Calculated properties

formula	case	method	remark	result
arsenic–antimony neutral-atom pair in isolation	classical trajectories on the repulsive branch of the lowest potential curve found, at the stated c.m. energy	scalar-relativistic ωB97M-V	not checked against measurements	momentum-transfer cross section (at 100 eV) 4.75 Å²; momentum-transfer cross section (at 300 eV) 3.03 Å²; momentum-transfer cross section (at 1000 eV) 1.70 Å²; momentum-transfer cross section (at 3000 eV) 0.885 Å²
hydroxylated monoclinic HfO2 (-111) facet with 2.3 terminal OH and 2.3 μ-OH groups per nm²	surface Hf atom (bonded to 6 O, and to Br of the adsorbate; 1.9 Å below the adsorbate-free surface's top heavy atom) beside intact adsorbed HBr, surface coverage 0.76 nm⁻²	PBEsol ΔSCF on r2SCAN+rVV10 geometries	its lab check passed, but had no case like this; at best metastable, as a reacted form is lower; less sure for a transition metal in a compound	core-level Hf 4f7/2 binding-energy shift (relative to the substrate's own line) 0.19 eV
hydrogen interstitial defect in a-In-Ga-O, In/Ga = 1/5	Δμ = 0 relative to ½H2, EF = CBM, sample 1 with 180 atoms	r2SCAN meta-GGA	a learned potential made the glass; not checked against measurements; includes a lasting rearrangement of the glass	formation energy at the most stable site (charge -1, as a hydroxyl beside two trapped electrons) 0.70 eV
rhenium–gold neutral-atom pair in isolation	head-on approach along the lowest potential curve found, at the stated c.m. energy	scalar-relativistic ωB97M-V	not checked against measurements; lacks spin-orbit coupling, which matters here	distance of closest approach (at 1 eV) 2.077 Å; distance of closest approach (at 3 eV) 1.960 Å; distance of closest approach (at 10 eV) 1.759 Å; distance of closest approach (at 30 eV) 1.521 Å; distance of closest approach (at 100 eV) 1.248 Å; distance of closest approach (at 300 eV) 1.013 Å
gaseous BMe3⁺	doublet, cation of: trimethylborane	ωB97X-D3(BJ)	-	zero-point energy 2.992 eV
the gas-phase dissociative electron attachment e⁻ + InMe(nPr) → In(nPr)⁻ + CH3	-	PBE0-D3(BJ)//ωB97X-D3(BJ)	not checked against measurements	thermochemical threshold energy at 0 K 0.89 eV
(0001)-oriented wurtzite-phase ZnO, surface-hydroxylated to 5.6 bridging OH groups/nm²	N atom (in C6H18HfN3; bonded to 2 C and Hf) of the adsorbed product of the step O-H* + Hf(NMe2)4 → O-Hf(NMe2)3* + HNMe2, surface coverage 0.92 nm⁻²	HSE06 ΔSCF on r2SCAN+rVV10 geometries	not checked against measurements; the slab has an unscreened polarization field; the product may have lower forms	core-level N 1s binding-energy shift (relative to N bonded to 2 C and Hf in gaseous Hf(NMe2)4) -1.91 eV
an isolated pair of neutral Mg and Au atoms	lowest electronic state found, relative to the separate atoms	scalar-relativistic PBE0	not checked against measurements	interaction energy (2 Å apart) -0.354 eV; interaction energy (2.2 Å apart) -1.364 eV
180° wall between polar domains on the (31-40) plane of wurtzite CuBr	IDB* wall with one kink per 3.5 unit cells, moving by kink propagation, -3% biaxial strain in the basal plane	r2SCAN meta-GGA	not checked against measurements	wall energy -32 mJ/m²; barrier for the whole wall to move one step 30.8 mJ/m²; change in polarization across the wall 67.6 μC/cm²
a-InGaZnO4 obtained at a quenching rate of 270 K ps⁻¹	Ga atom (bonded to 4 O; 3.21 Å from the defect) at an O vacancy (charge 0; the missing O was bonded to 2 In and 1 Ga; nearest metals Ga at 1.7 Å, In at 2.0 Å, In at 2.5 Å, Zn at 2.9 Å and In at 3.0 Å)	LAK on r2SCAN geometries	such values missed their lab check; a learned potential made the glass	quadrupole coupling C_Q of ⁷¹Ga 18.4 MHz
germanium (Ge)	Li_{i}, defect charge +1, carrier-phonon scattering not included	PBEsol (partly with r2SCAN force constants) + T-matrix and Boltzmann transport	the same calculation in r2SCAN missed its lab check on dopants that give free carriers; the host's gap nearly or wholly closes in this functional	lattice thermal conductivity at 300 K (1e17 defects/cm³) 49.9 W/(m K); lattice thermal conductivity at 300 K (1e18 defects/cm³) 49.9 W/(m K); lattice thermal conductivity at 300 K (1e19 defects/cm³) 49.3 W/(m K); lattice thermal conductivity at 300 K (1e20 defects/cm³) 45.3 W/(m K); lattice thermal conductivity at 300 K (1e21 defects/cm³) 33.0 W/(m K)
H in place of one W atom 4.4 Å below the W(110) surface	H sits at the side of the vacancy, whose formation is included	RPBE on rescaled rev-vdW-DF2 geometries	the same calculation in rev-vdW-DF2 missed its lab check on pure metals	substitution energy (H taken from gaseous ½ H2, W returned to solid W) 3.02 eV